DFT results

[rev-vdW-DF2] solid Hf(C6H6NO)2(OtBu)2 (C6H6NO has SMILES [O-]Cc1ccccn1), molecular crystal, P21/c symmetry, primitive-cell Z = 8, hypothetical structure with the Ti analogue as template: mass density = 1.623 g/cm3, lattice repeat distance along the unique axis = 17.953 Å
[DFT-PBEsol] CoSi (P213), randomly placed Co atoms on Si sites, 3.1 per 100 lattice sites, or 6% of the Si sites, begun with parallel moments: mass density = 6.99 g/cm3, volumetric strain with respect to the ideal crystal with an equal number of sites (error bar of at least 0.5 percentage points) = 0.1 %